{"formula": "α-quartz GeO2", "case": "Cd atom occupying a Ge lattice site (Cd_{Ge})", "xc": "HSE06", "Cd–O nearest-neighbour bond length for charge -2 [Å]": 2.11, "displacement of Cd from the lattice site in charge state -2 [Å]": 0.23}
{"formula": "gas-phase reaction MoO2(acac)2 + SiH(NH2)3 → MoH(O)2(acac) + Si(NH2)3(OC(CH3)(CHC(O)(CH3)))", "case": "second reactant: a molecular model of a hydride on nitride; surface modeled: silicon nitride; acac: acetylacetonate", "xc": "ωB97X-D3(BJ)", "molar reaction entropy ΔrS at T = 298 K and p = 1 bar [J/(mol K)]": 26.7, "change in zero-point energy on reaction [kJ/mol]": -0.4}
{"formula": "MgF2(s)", "sg": "P42/mnm", "case": "etch reaction MgF2(s) + H2O(g) → MgF(OH)(g) + HF(g)", "xc": "rev-vdW-DF2//r2SCAN+rVV10", "remark": "only r2SCAN+rVV10 has a lab check's verdict", "overall reaction energy per removed atom [eV]": 4.49}
{"formula": "single nickel adatom on gold (111) subjected to 1.5% in-plane biaxial compression", "xc": "RPBE", "remark": "not checked against measurements", "lowest hopping diffusion barrier [eV]": 0.098}
{"formula": "monolayer of SnS-type PbSnSe2 whose upper sublayer holds Sn and Se and whose lower sublayer holds Pb and Se", "case": "relaxed from a polar start", "xc": "r2SCAN+rVV10", "remark": "not checked against measurements", "lattice constant along the armchair direction [Å]": 4.403, "zigzag lattice constant [Å]": 4.287, "thickness between the outermost atomic planes [Å]": 2.86, "polar displacement of the metal atoms along the armchair direction [Å]": 0.220, "2D polarisation P∥ parallel to the layer [pC/m]": 187, "electrostatic potential difference (top vacuum minus bottom vacuum) [V]": -0.646}
{"formula": "gas-phase protolysis Ru(Me-amd)2(CO)2 + CH3CH(CH3)OH → Ru(CH3CH(CH3)O)(Me-amd)(CO)2 + HMe-amd", "case": "HMe-amd: N,N'-dimethylacetamidine, Me-amd: N,N'-dimethylacetamidinate", "xc": "PW6B95-D3(BJ)//ωB97X-D3(BJ)", "remark": "the same calculation in ωB97M-V missed its lab check on activation energies; the saddle lies below the separated products", "H(TS) − H(separated reactants) at 298 K on the singlet (S = 0) surface [kJ/mol]": 30.5}
{"formula": "In2O3 in the amorphous state", "case": "In atom (bonded to 6 O at 2.08 to 2.38 Å), defect-free, quenched sample 6", "xc": "r2SCAN", "remark": "such values missed their lab check, which had only other elements; a learned potential made the glass", "quadrupole coupling constant C_Q of ¹¹⁵In [MHz]": -249, "EFG asymmetry parameter η": 0.71}
{"formula": "diamond (C)", "case": "S–S complex (S_{C}–S_{C}), charge -2, Cs symmetry, atom: the defect's S, with 7 C and 1 S as neighbours", "xc": "r2SCAN", "largest eigenvalue of the on-site force-constant matrix (all other atoms held fixed) [eV/Å²]": 70.4, "on-site force constant along the intermediate principal axis (all other atoms fixed) [eV/Å²]": 44.9, "smallest eigenvalue of the on-site force-constant matrix with all other atoms held fixed [eV/Å²]": 41.5}
{"formula": "interstitial H near SiO2 on the (0001)/(000-1) faces of 4H-SiC, model 3", "case": "2.4 Å into the amorphous SiO2 from interface 2, the C face, (000-1), of 4H-SiC against SiO2, bonded to 1 O at charge +1, bonded to 1 O at charge -1", "xc": "r2SCAN", "remark": "one site in one model; includes a wider rearrangement of the stack; its rebonding leaves an atom further out short of a bond; involves a charge that breaks a bond of the interface's own; the H stays a proton, with its electrons on the stack's own atoms; the same calculation in HSE06 missed its lab check", "Fermi level above the 4H-SiC VBM at which charge states 0 and -1 have equal formation energy [eV]": 1.58}
{"formula": "reaction (CH3)2NNH2* → N(CH3)2* + NH2* on Mo(110) precovered with 1.1 PhMe per nm²", "case": "1.75 nm² cell", "xc": "RPBE//rev-vdW-DF2", "remark": "the clean surface's cell may differ in width", "change in apparent activation energy relative to the clean surface, both measured from the gas phase [eV]": 0.24}
{"formula": "amorphous indium-zinc oxide (1:1 In:Zn)", "case": "O atom (bonded to 2 In and 2 Zn; 3.94 Å from the defect) at an O vacancy (charge 0; the missing O was bonded to 3 In and 1 Zn; nearest metals Zn at 1.6 Å, In at 2.0 Å, In at 2.0 Å, In at 2.9 Å and In at 3.1 Å)", "xc": "r2SCAN", "remark": "not checked against measurements; a learned potential made the glass; with the core hole its sign may differ", "O 1s XPS binding energy shift (initial-state approximation) referenced to the mean of all O sites in the defect-free film [eV]": -0.30, "ΔEB(O 1s, initial state) with respect to the same site in the defect-free cell [eV]": -0.01}
{"formula": "bare GaN (10-10) substrate", "case": "Br atom (bonded to H, and to Ga of the surface) of intact adsorbed HBr, coverage 1.01 per nm²", "xc": "HSE06 ΔSCF on r2SCAN+rVV10 geometries", "remark": "not checked against measurements; at best metastable, as a reacted form is lower", "Br 3d5/2 core-electron binding energy shift (ΔCEBE) relative to Br bound to H in an isolated HBr molecule [eV]": -0.71}
{"formula": "F-Si(100) surface (2×1, 1 F on each dimer atom)", "case": "etch step F2(g) → F (on a further Si) + F (on the site's neighbour Ge and the site's own Si), with the surface's Ge-Si (the named bond) parted (the first reaction of F2 near the Si-Ge back bond of (*Ge)(*Si)(*SiF)SiF; Ge in place of one of the site's Si neighbours), 1.18 nm² cell", "xc": "rev-vdW-DF2//r2SCAN+rVV10", "remark": "not checked against measurements", "binding energy of the reactant to the surface (negative if bound) [eV]": -0.11, "product energy relative to the separated reactants [eV]": -5.61}
{"formula": "HfSiO4", "sg": "I41/amd", "case": "N on O's site next to Y on Hf's site, charge 0, spin 1, about Cs symmetry, nucleus: Y with 7 O at 2.19 to 2.38 Å and 1 N at 2.68 Å, part of the defect, 2.68 Å from the atom with the most spin", "xc": "HSE06", "remark": "the isotropic part lacks core polarization", "⁸⁹Y isotropic hyperfine coupling constant [MHz]": 0.57, "A_dip(⁸⁹Y) (A∥ = A_iso + 2A_dip) [MHz]": -1.22}
{"formula": "Al vacancy near the SiO2/Al0.25Ga0.75N interface, polar faces of Al0.25Ga0.75N", "case": "3.9 Å into the Al0.25Ga0.75N from interface 2, the N face, (000-1), of Al0.25Ga0.75N against SiO2, at a site bonded to 4 N", "xc": "TASK", "remark": "one site in one model; a metastable level in HSE06; the defect moves or rebonds away from this site; not converged with the cell's size; a broken-symmetry spin state; the same calculation in HSE06 missed its lab check", "E(+2/+1) − EV, with EV of Al0.25Ga0.75N [eV]": 0.09}
{"formula": "gas-phase ligand exchange Nb((CH3)3CN)(N(CH3)2)3 + Si2H6 → NbH((CH3)3CN)(N(CH3)2)2 + CH3N(CH3)SiH2SiH3", "xc": "PW6B95-D3(BJ)//ωB97X-D3(BJ)", "remark": "not checked against measurements", "298 K reaction enthalpy [kJ/mol]": 50.1}
{"formula": "interstitial H in the Cu(100) subsurface", "case": "the most weakly bound atom of an adsorbed layer of 10.2 H atoms/nm² (6 per cell), with the others left on the surface, most stable site 2.15 to 4.3 Å deep", "xc": "rev-vdW-DF2", "remark": "this method missed its lab check on pure metals; metastable, as a structure with another adatom moved lies lower; reference state: metastable, as a structure with another adatom moved lies lower", "energy relative to adsorbed H [eV]": 0.55}
{"formula": "the reaction CN* → C* + N* on Ru/Si-terminated CsCl-type RuSi(110) precovered with 14.4 Si per nm²", "case": "0.97 nm² cell", "xc": "harmonic transition-state theory on RPBE//rev-vdW-DF2", "remark": "the surface itself rearranges; only an estimate, as no saddle converged", "300 °C reverse rate constant per site at unit coverages, log10(k/s⁻¹)": -10.4}
{"formula": "4H-SiC", "sg": "P63mc, #186", "case": "pair made of a vanadium atom occupying a Si lattice site and a B atom occupying a C lattice site, 4H polytype, charge -1, spin 1/2, on the quasi-cubic site of C and the quasi-cubic site of Si, about Cs symmetry, nucleus: Si with 3 C at 1.90 to 1.92 Å and 1 B at 1.92 Å, 3.21 Å from the atom with the most spin, mean of 2 alike", "xc": "PBEsol on HSE06 geometries", "remark": "a mean over unlike nuclei or directions; sensitive to the k-mesh; the isotropic part lacks core polarization", "²⁹Si isotropic hf coupling (Axx + Ayy + Azz)/3 [MHz]": -37.4, "axial component b of the ²⁹Si hyperfine tensor (A∥ = a + 2b) [MHz]": -1.34}
{"formula": "*CHCCHCCH + *O → *CHCCHCC + *OH on Ir(100)", "xc": "RPBE//rev-vdW-DF2", "ETS − EIS, with the reactants adsorbed separately as the initial state [eV]": 1.00}
{"formula": "one F atom on free-standing graphene with a trivacancy", "case": "at the transition state for passing through", "xc": "r2SCAN+rVV10", "distance to the membrane center plane [Å]": 0.01, "Bader charge on F [e]": -0.69, "magnetic moment on F within the projector augmented-wave sphere [Bohr magnetons]": 0.00, "distance d(F–C) from the guest F to the sheet's closest C [Å]": 1.32, "max. atomic displacement (sheet) [Å]": 0.04, "ΔE_def of the membrane [eV]": 0.06}
{"formula": "rutile TiO2", "sg": "P42/mnm, #136", "case": "Mn atom occupying a Ti lattice site (Mn_{Ti}), charge 0, spin 3/2, about D2h symmetry, nucleus: O with 1 Mn at 1.90 Å and 2 Ti at 1.93 to 2.00 Å, 1.9 Å from the atom with the most spin, mean of 4 alike", "xc": "r2SCAN on HSE06 geometries", "remark": "in a test radical the isotropic part was over 25% off the all-electron value", "¹⁷O Fermi contact term [MHz]": -1.32, "A_dip(¹⁷O) (A∥ = A_iso + 2A_dip) [MHz]": 2.81}
{"formula": "Cl atom elimination from TiCl4(NH3) upon gas-phase electron capture to leave the TiCl3(NH3)⁻ anion", "xc": "CCSD(T)//ωB97X-D3(BJ)", "remark": "not checked against measurements; a large triples correction", "0 K thermochemical limit for the reaction [eV]": 2.00}
{"formula": "gaseous W(NtBu)2(NMe2)2", "case": "name: bis(tert-butylimido)bis(dimethylamido)tungsten (BTBMW)", "xc": "binary-encounter-Bethe (BEB) theory on G0W0 levels//ωB97X-D3(BJ)", "remark": "not checked against measurements", "total electron-impact ionization cross section at 50 eV [Å²]": 49.9, "total electron-impact ionization cross section at 70 eV [Å²]": 52.4, "total electron-impact ionization cross section at 100 eV [Å²]": 50.7, "total electron-impact ionization cross section at 200 eV [Å²]": 39.9, "total electron-impact ionization cross section at 500 eV [Å²]": 23.3, "total electron-impact ionization cross section at 1000 eV [Å²]": 14.1}